Simulation summary

[r2SCAN+rVV10] GaSe2 [P-1]: F_vib(50 K) = 27 meV atom⁻¹, F_vib(100 K) = 22 meV atom⁻¹, F_vib(200 K) = -2 meV atom⁻¹, F_vib(298 K) = -36 meV atom⁻¹, F_vib(600 K) = -185 meV atom⁻¹, F_vib(1000 K) = -442 meV atom⁻¹
[DFT (r2SCAN)] Ag1 Cu1 Hg1 Se4 Si1 [I4̄, No. 82]: F_vib(50 K) = 26 meV atom⁻¹, F_vib(100 K) = 19 meV atom⁻¹, F_vib(200 K) = -7 meV atom⁻¹, F_vib(298 K) = -45 meV atom⁻¹, F_vib(600 K) = -202 meV atom⁻¹, F_vib(1000 K) = -470 meV atom⁻¹